1. Br3ClOs (space group Cc, No. 9), Nb at the Os position (Nb_{Os}), site fraction 1/6: DFT-r2SCAN (remark: doubtful: it includes the strain energy of another functional's geometry) substitution energy -4.48 eV
2. CaPd3Sb4Sr2 (space group P-4m2, No. 115), neutral Sb vacancy (V_{Sb}) (site 3 of 3), supercell size: 30 atoms, reference: pure elements: DFT-r2SCAN formation energy 1.95 eV
3. SSb3Sc4 (space group Cmmm, No. 65): DFT-HSE06 volume 23.3 Å³ per atom
4. zinc blende GaN (space group F-43m, No. 216): DFT (LDA) computed widest gap near the Fermi level 1.816 eV, computed gap between filled and empty levels 1.816 eV [experimental value: band gap 3.23 eV (zincblende, direct, modulated photoreflectance)]
5. TiV5 (space group Cmmm, No. 65): MEAM (force field) shear modulus (Hill average) 76.80 GPa, Young's modulus (Hill average) 196.5 GPa, Poisson's ratio (Hill average) 0.279, longitudinal speed of sound in a polycrystal 6.571 km/s, transverse speed of sound in a polycrystal 3.637 km/s, elastic Debye temperature 495.6 K
6. Ga8La2Ni (space group Cmmm, No. 65), Sc at the La position (Sc_{La}), site fraction 1/6: DFT (LDA) (remark: doubtful: it includes the strain energy of another functional's geometry) substitution energy -0.05 eV
7. Al10Co8CuIr (space group P2/m, No. 10): SevenNet-l3i5 (machine-learned potential) shear modulus (Hill average) 73.60 GPa, Young's modulus (Hill average) 194.7 GPa, highest zone-centre vibration of the computed cell 373.3 cm⁻¹, energy of mixing from Co4CuAl5 and Co4IrAl5 in the R-3m structure -1.861 meV/atom, Poisson's ratio (Hill average) 0.323, longitudinal speed of sound in a polycrystal 6.390 km/s
8. (11-20) Ca2MgO3 surface (space group P-3m1, No. 164), d_slab = 4.9 Å: rev-vdW-DF2 ionization potential 3.93 eV
9. Ag2HgS2SnTe2 (space group Fmm2, No. 42), Au at the Ag position (Au_{Ag}), site fraction 1/8: MACE-MPA-0+D3(BJ) (machine-learned potential) (remark: doubtful: it relaxed to a cell whose proportions differ from the given one's by over 8%) substitution energy 0.27 eV
10. (001) pyrite-type N2Si surface, d_slab = 8.9 Å: TASK electron affinity 1.04 eV
11. In4PdZn (space group P4/mmm, No. 123), Al at the In position (Al_{In}), site fraction 1/16: DFT-r2SCAN substitution energy 0.12 eV
12. Lu2Cu2O5 (space group C2/m): N12 density of states within about 0.4 eV of the Fermi level 0.241 states/eV per atom
13. TiNbMoCo (space group Imm2), (100) surface, 11.1 Å film: DFT-r2SCAN (remark: doubtful: it includes the strain energy of another functional's geometry) surface energy 2.62 J/m²
14. CoFeP2Pd2 (space group P-4m2, No. 115), Sb at the P position (Sb_{P}), site fraction 1/8: HSE12s density of states within about 0.4 eV of the Fermi level 0.318 states/eV per atom
15. AuCu2PdSn2 (space group Imma, No. 74): LAK (remark: doubtful: it includes the strain energy of another functional's geometry) energy of mixing from PdCuSn and AuCuSn in the P4/nmm structure 3.789 meV/atom
16. AlLaMgNi, thin film exposing the (110) face, around 8 Å in thickness, indices relative to the ordered structure's axes, outermost Al exchanged for Ga: WC density of states within about 0.2 eV of the Fermi level 0.690 states/eV per atom
17. YScIn2N4 (space group I-4m2), (100) surface, 11.8 Å film: DFT-r2SCAN computed smallest direct gap 1.447 eV
18. IrScY (space group Pnma, No. 62): PET-OMAD-S (machine-learned potential) (remark: doubtful: it relaxed to a cell whose proportions differ from the given one's by over 8%) formation energy -0.76 eV per atom
19. wurtzite-stannite Cu2MgS4Si, Re at the Cu position (Re_{Cu}), site fraction 1/8: DFT-PBEsol substitution energy 4.56 eV
20. Ca2LaBiO6 (space group R-3), (11-20) surface, 9.0 Å film: DFT-HSE06 mean distance to the nearest neighbour 2.133 Å, distance between the film's outermost nuclei 7.536 Å, shortest distance between two atoms 1.992 Å
21. AlB2-type B2Sc (space group P6/mmm, No. 191), Mo at the Sc position (Mo_{Sc}), site fraction 1/18: DFT-r2SCAN lattice constant a 3.131 Å, lattice constant c 3.506 Å, mean distance from the doped site to its 12 nearest neighbours 2.492 Å, change in volume per atom -1.308 %
22. Ba2CaSSe3Sr (space group P1, No. 1): DFT-HSE06 formation energy -2.24 eV per atom
23. (001) Ga6PdRu5 surface (space group Immm, No. 71), d_slab = 12.7 Å: PET-OMat-S (machine-learned potential) surface energy 1.56 J/m²
24. (101) α″-Fe8N surface, d_slab = 8.3 Å: DFT-PBEsol net magnetic moment 2.08 μB per atom